formula, symmetry, case, method, remark, result
Mn2FeNi9, Cmmm, -, DFT-PBEsol, -, mean density of states in a window of roughly ±0.4 eV centred on EF 0.862 states/eV per atom; spin polarization near the Fermi level -9.96 %; maximum local spin moment 3.100 μ_B
monoclinic Nb₂TiVSe₈, #12, under biaxial strain of +1.5% in the (001) plane, DFT-PBEsol, -, mean density of states in a window of roughly ±0.4 eV centred on EF 0.597 states/eV per atom; spin polarization near the Fermi level 29.80 %; maximum local spin moment 1.408 μ_B; energy relative to the unstrained structure 3.358 meV per atom; average in-plane stress (tensile positive) 1.850 GPa
Ta3V7Ge6, P-62m, "+4.5% biaxial strain in the (10-10) plane, other dimensions held", DFT-PBE, -, mean density of states in a window of roughly ±0.4 eV centred on EF 0.802 states/eV per atom; energy relative to the unstrained structure 69.13 meV per atom; average in-plane stress (tensile positive) 14.49 GPa
tetragonal ordered In₀.₅Ga₀.₅Se₀.₅Te₀.₅, #127, -, DFT-PBE, -, mean density of states in a window of roughly ±0.4 eV centred on EF 0.069 states/eV per atom; ΔE relative to the Fmmm configuration -5.180 meV per atom
NbWTi2O8, Pm, -0.5% biaxial strain in the (001) plane, DFT-r2SCAN, -, mean density of states in a window of roughly ±0.4 eV centred on EF 0.402 states/eV per atom; energy relative to the unstrained structure 0.459 meV per atom; average in-plane stress (tensile positive) -1.459 GPa
orthorhombic W₃ReO₁₂, #38, -, DFT-PBE, -, mean density of states in a window of roughly ±0.4 eV centred on EF 0.138 states/eV per atom
HfTa2C3, P-3m1, -, rev-vdW-DF2, -, mean density of states in a window of roughly ±0.4 eV centred on EF 0.279 states/eV per atom
trigonal ordered CuTe₀.₅Se₀.₅, #156, -, DFT-PBEsol, -, mean density of states in a window of roughly ±0.4 eV centred on EF 0.340 states/eV per atom
WVO4, Cmmm, no spin, DFT-PBE, -, mean density of states in a window of roughly ±0.4 eV centred on EF 0.625 states/eV per atom
trigonal PdMnSbBi, #156, -, DFT-PBE, -, mean density of states in a window of roughly ±0.4 eV centred on EF 0.560 states/eV per atom; maximum local spin moment 3.915 μ_B
cubic InWO₃, #221, initially R-3c, LAK, doubtful, mean density of states in a window of roughly ±0.4 eV centred on EF 0.248 states/eV per atom
rhombohedral Sr₃Au₂, #148, -, DFT-PBEsol, -, mean density of states in a window of roughly ±0.4 eV centred on EF 0.633 states/eV per atom
monoclinic TiTaWN₃, #6, at a pressure of 4.5 GPa, DFT-r2SCAN, -, mean density of states in a window of roughly ±0.4 eV centred on EF 0.177 states/eV per atom
NbCo6Ge4Si2, P-6m2, -, TPSS, -, mean density of states in a window of roughly ±0.4 eV centred on EF 0.667 states/eV per atom
trigonal MoSi₃C₄, #156, -, DFT-r2SCAN, "doubtful: the average over energy may be far from the value at the Fermi level itself, and can even change the other way", mean density of states in a window of roughly ±0.4 eV centred on EF 0.213 states/eV per atom
hexagonal Zr₃C₂N, #193, -, r2SCAN+D3(BJ)-ATM, -, mean density of states in a window of roughly ±0.4 eV centred on EF 0.308 states/eV per atom
rhombohedral As₂AlN₃, #146, -, DFT (LDA), -, mean density of states in a window of roughly ±0.4 eV centred on EF 0.285 states/eV per atom
Sn3C2Ge, P3m1, -, DFT-PBEsol, -, mean density of states in a window of roughly ±0.4 eV centred on EF 0.194 states/eV per atom
monoclinic TiVO₄, #14, [100] axis strained uniaxially by -2.4%, DFT-PBE, -, mean density of states in a window of roughly ±0.4 eV centred on EF 0.422 states/eV per atom; spin polarization near the Fermi level 89.77 %; maximum local spin moment 0.939 μ_B; energy relative to the unstrained structure 3.845 meV per atom; uniaxial stress (tension positive) -4.722 GPa
monoclinic ordered W₀.₆Mo₀.₄Si₂, #12, "+3% strain along the [010] axis, no transverse cell relaxation", DFT-PBE, -, mean density of states in a window of roughly ±0.4 eV centred on EF 0.134 states/eV per atom
Ge2Au2Te5, P3m1, -, DFT-r2SCAN, -, mean density of states in a window of roughly ±0.4 eV centred on EF 0.509 states/eV per atom
trigonal RuCoNiAl₆, #164, "P-3m1-ordered, unlike-pair fraction 0%", DFT-PBEsol, -, mean density of states in a window of roughly ±0.4 eV centred on EF 0.512 states/eV per atom; ΔE relative to the P3m1 configuration -1.305 meV per atom
orthorhombic CoNiCuAl₃, #63, -, WC, -, mean density of states in a window of roughly ±0.4 eV centred on EF 0.487 states/eV per atom
orthorhombic HfNb₃O₈, #71, -, DFT (LDA), -, mean density of states in a window of roughly ±0.4 eV centred on EF 0.549 states/eV per atom
monoclinic ordered Ta₀.₂₅Nb₀.₇₅S₁.₇₅Te₀.₂₅, #8, -, r2SCAN+D3(BJ), -, mean density of states in a window of roughly ±0.4 eV centred on EF 0.599 states/eV per atom
tetragonal Ba₃TaPb₂O₉, #123, -, DFT-r2SCAN, -, mean density of states in a window of roughly ±0.4 eV centred on EF 0.066 states/eV per atom
NbW2MoS8, P3m1, "+1.6% biaxial strain in the (0001) plane, other dimensions held", GFN1-xTB (tight binding), -, mean density of states in a window of roughly ±0.4 eV centred on EF 0.255 states/eV per atom; energy relative to the unstrained structure 5.644 meV per atom; average in-plane stress (tensile positive) 3.120 GPa
tetragonal Th₂GaH₄, #140, -, DFT-r2SCAN, -, mean density of states in a window of roughly ±0.4 eV centred on EF 0.236 states/eV per atom; GH 67.62 GPa; isotropic Young's modulus in the Voigt–Reuss–Hill (VRH) scheme 166.8 GPa; C11 194.5 GPa; C12 56.27 GPa; C13 56.18 GPa
tetragonal Nb, #139, -, WC, -, mean density of states in a window of roughly ±0.4 eV centred on EF 1.129 states/eV per atom
cubic CoFe₂O₄, #227, at a pressure of 5 GPa, DFT-PBEsol, -, mean density of states in a window of roughly ±0.4 eV centred on EF 0.794 states/eV per atom; spin polarization near the Fermi level -91.35 %; maximum local spin moment 2.123 μ_B
orthorhombic Ni₅CuAl₆, #65, +2.4% shear deformation between [001] and [100], DFT-r2SCAN, -, mean density of states in a window of roughly ±0.4 eV centred on EF 0.333 states/eV per atom
MnCoNi2, Pmm2, -4.5% biaxial strain in the (001) plane, AM05, -, mean density of states in a window of roughly ±0.4 eV centred on EF 1.304 states/eV per atom; spin polarization near the Fermi level 23.35 %; maximum local spin moment 2.620 μ_B